First-principles data

* zinc-blende SiGe (F-43m), vacancy of Si next to interstitial H, an ordered alloy, charge -2, spin 1/2, about Cs symmetry, nucleus: Ge with 3 Si at 2.41 to 2.47 Å and 1 H at 2.69 Å, with the most spin, mean of 2 alike: PBEsol on HSE06 geometries (remark: the isotropic part lacks core polarization) isotropic ⁷³Ge hyperfine coupling a -147 MHz, axial ⁷³Ge hyperfine coupling b (A∥ = a + 2b) -5.87 MHz
* diamond-cubic Ge (Fd-3m), boron–vacancy pair (V_Ge–B_Ge), at the measured lattice, charge 0, spin 1/2, about Cs symmetry, nucleus: Ge with 4 Ge at 2.44 to 2.47 Å, 4.11 Å from the atom with the most spin, mean of 2 alike: DD-PBE0 on HSE06 geometries (remark: sensitive to the k-mesh; rough, as it's sensitive to the k-mesh; the isotropic part lacks core polarization) isotropic ⁷³Ge hyperfine coupling a -14.5 MHz, axial ⁷³Ge hyperfine coupling b (A∥ = a + 2b) -1.88 MHz